DFT results

| Compound | Symmetry | System | Method | Remark | Three-axis average of the transverse orbital MR at a field-mean free path product of 100 T nm [%] | Three-axis average of the transverse orbital MR at a field-mean free path product of 1000 T nm [%] | Orbital magnetoresistance with field parallel to current (average of three axes, B times mean free path = 100 T nm) [%] | Orbital magnetoresistance with field parallel to current (average of three axes, B times mean free path = 1000 T nm) [%] |
|---|---|---|---|---|---|---|---|---|
| LaAuGe | P63mc, No. 186 | structure optimized with r2SCAN | HSE06 + Boltzmann transport with a constant mean free path | not checked against measurements | 1.4 | 88 | 0.033 | 0.72 |
| SrIn2 | P63/mmc, No. 194 | structure optimized with r2SCAN | r2SCAN + Boltzmann transport with a constant mean free path | not checked against measurements | 4.6 | 160 | 1.2 | 10 |